Calculated properties

Task: estimate the BLYP result for 15R-SiC (+1.5% shear, axes [11-20] and [1-100]).
Answer: calculated minimum direct band gap 3.519 eV
Experimentally, unstrained SiC (cubic, F-43m) has a smallest direct gap of 6.0 eV (300 K).

Task: estimate the LDA result for Cr3Ge (P63/mmc).
Answer: density of states within about 0.2 eV of the Fermi energy 0.921 states/eV per atom

Task: estimate the r2SCAN result for arsenopyrite-type IrN2 (-1% uniaxial strain parallel to [010]).
Answer: direction-averaged hole mass m_h (harmonic mean) 0.392 m_e, E_strain 2.546 meV atom⁻¹ and uniaxial stress (tension positive) -8.578 GPa

Q: What does PBEsol give for ordered Hf0.5Zr0.5 (P-6m2) (biaxially strained by +2% in the (0001) plane)?
A: The density of states within about 0.2 eV of the Fermi energy is 0.951 states/eV per atom, the avg. Fermi velocity v_F is 3.061 10⁵ m/s, the E_strain is 9.527 meV atom⁻¹ and the mean biaxial stress (tension positive) is 3.423 GPa.

Q: What does SevenNet-0 (machine-learned potential) give for YRh6Ge4 (P-6m2)?
A: The shear modulus (VRH average) is 39.61 GPa, the modulus of elasticity (Hill average) is 110.5 GPa, the C11 is 225.3 GPa, the C12 is 151.6 GPa, the C13 is 152.7 GPa and the C33 is 205.9 GPa.

Task: estimate the PET-OMat-S (machine-learned potential) result for TlPdSr (P-62m) (remark: without LO-TO splitting).
Answer: highest phonon wavenumber at q = 0 (without LO–TO splitting) 127 1/cm

Q: What does TM give for MgHgGe2P4 (I-4) (+1.2% uniaxial strain along [001])?
A: The electron effective mass m* is 0.14 m_e.

Q: What does PET-OMat-S (machine-learned potential) give for RbCsTeSe (P3m1)?
A: The lowest zone-center optical phonon frequency (negative if imaginary) is 45.68 1/cm.

Task: estimate the MACE-MPA-0 (machine-learned potential) result for AlIrCoTi (P4222).
Answer: heat of formation -0.74 eV atom⁻¹

Q: What does PET-OMAD-S (machine-learned potential) give for Sn2Cu4SeSTe4 (Cm) (remark: without LO-TO splitting)?
A: The highest phonon wavenumber at q = 0 (without LO–TO splitting) is 285 1/cm.

Q: What does r2SCAN give for LaCu3O4 (Pm-3n)?
A: The cell parameter a is 5.742 angstrom, the ρ_calc is 6.905 g/cc, the avg. NN distance r_NN is 2.087 angstrom, the distance from lanthanum to the closest atom in its first coordination shell is 2.486 angstrom and the distance from lanthanum to the furthest atom in its first coordination sphere is 2.486 angstrom.

Q: What does LC-ωPBE give for Al2NP (R3m)?
A: The calculated minimum direct band gap is 5.301 eV.